Computed values

Within DFT (r2SCAN), MgCa2Ba [Fm-3m] (remark: doubtful: two programs disagree under PBEsol) is found to have a λep of 0.217.
PtW2Ti [Ama2] was studied in DFT (PBEsol) (remark: doubtful), where its λep equals 1.189 and its electron mean free path (EMFP) at room temperature equals 1.370 nm.
Within DFT (PBEsol), AlIrMo4Nb2 [Pm] (remark: doubtful) is found to have a λep of 1.275 and an electron mean free path (EMFP) at room temperature of 1.008 nm.
Mo3W5 [Cmmm] was studied in DFT (r2SCAN), where its λep equals 0.313 and its electron mean free path (EMFP) at room temperature equals 15.20 nm.
TiNbSi [Fmmm] was studied in DFT (r2SCAN), where its λep equals 0.374 and its electron mean free path (EMFP) at room temperature equals 4.642 nm.
PtB [Pnma] (using the NiB cell parameters) was studied in DFT (PBEsol), where its λep equals 0.489 and its electron mean free path (EMFP) at room temperature equals 7.621 nm.
Al4TaTi3 [C2/m] was studied in DFT (r2SCAN), where its λep equals 0.416 and its electron mean free path (EMFP) at room temperature equals 6.402 nm.
Within DFT (PBEsol), Ti6O [Cmmm] is found to have a λep of 0.352 and an electron mean free path (EMFP) at room temperature of 3.859 nm.